LaNiIr2Al4 [R-3m] / r²SCAN / quadrupole coupling size (Ni): 4.87 MHz / highest NQR line (Ni): 2.44 MHz
RuCuAl2 [P4/mmm] / r²SCAN / quadrupole coupling size (Cu): 19.2 MHz / highest NQR line (Cu): 9.62 MHz / field gradient Vzz (Al): -2.09 ×10²¹ V/m² / field gradient's asymmetry (Al): 0.84 / quadrupole coupling size (Al): 7.40 MHz / highest NQR line (Al): 2.01 MHz
Ba2Zn4InSi3 [P-4m2] / r²SCAN / quadrupole coupling size (In): 344 MHz / highest NQR line (In): 57.3 MHz
Cu2Au6In [C2/m] / r²SCAN / quadrupole coupling size (In): 86.1 MHz / highest NQR line (In): 13.1 MHz
Au4GaGe [P4/mmm] / r²SCAN / quadrupole coupling size (Ge): 1.97 MHz / highest NQR line (Ge): 0.328 MHz
LiInNb3Cl9 [P-1] / r²SCAN / quadrupole coupling size (In): 55.1 MHz / highest NQR line (In): 9.07 MHz
Ca4In2Al [R-3m] / r²SCAN / quadrupole coupling size (Al): 0.470 MHz / highest NQR line (Al): 0.141 MHz
K2Ta3WO12 [R-3m] / r²SCAN / quadrupole coupling size (Ta): 501 MHz / highest NQR line (Ta): 107 MHz / field gradient Vzz (W): -3.69 ×10²¹ V/m² / field gradient's asymmetry (W): 0.00
In2CrF6 [P-1] / r2SCAN+U / quadrupole coupling size (Cr): 20.5 MHz / highest NQR line (Cr): 10.2 MHz
C17H15NO2S [P-1] / r2SCAN+rVV10 / quadrupole coupling size (S): 41.9 MHz / highest NQR line (S): 22.6 MHz
Rb2La2PuO6 [C2/m] / r2SCAN+U / quadrupole coupling size (La): 120 MHz / highest NQR line (La): 25.7 MHz
Ca2Zn2Sn [Cmmm] / r²SCAN / quadrupole coupling size (Zn): 17.4 MHz / highest NQR line (Zn): 4.64 MHz / field gradient Vzz (Sn): -18.0 ×10²¹ V/m² / field gradient's asymmetry (Sn): 0.81
CsLiRe2O8 [P-3m1] / r²SCAN / quadrupole coupling size (Li): 0.011 MHz / highest NQR line (Li): 0.005 MHz / field gradient Vzz (Re): 7.44 ×10²¹ V/m² / field gradient's asymmetry (Re): 0.00 / quadrupole coupling size (Re): 349 MHz / highest NQR line (Re): 105 MHz
Ti2VIn [P4/mmm] / r²SCAN / quadrupole coupling size (V): 6.03 MHz / highest NQR line (V): 1.29 MHz / field gradient Vzz (In): -7.52 ×10²¹ V/m² / field gradient's asymmetry (In): 0.00 / quadrupole coupling size (In): 140 MHz / highest NQR line (In): 23.4 MHz
K2BiCrSe4 [P2/m] / r2SCAN+rVV10 / quadrupole coupling size (Cr): 3.19 MHz / highest NQR line (Cr): 1.80 MHz
BaCu2GeS4 [I-42m] / r²SCAN / quadrupole coupling size (Cu): 26.7 MHz / highest NQR line (Cu): 13.4 MHz / field gradient Vzz (Ge): -1.06 ×10²¹ V/m² / field gradient's asymmetry (Ge): 0.00 / quadrupole coupling size (Ge): 5.04 MHz / highest NQR line (Ge): 0.841 MHz